Computed values

Formula; Symmetry; System; Functional; Magnetic moment [μB per atom]
Co; -; (0001) slab, ~15 Å thick; DFT-HSE06; 1.97
Tl2VCl5F; I4mm; -; DFT-PBEsol; 0.11
EuCo₂P₂; I4/mmm; (100) surface, thickness t = 7.6 Å; DFT-PBEsol; 1.35
MnFe₃Co; Imm2; (010) surface, thickness t = 3.5 Å; DFT-PBEsol; 2.62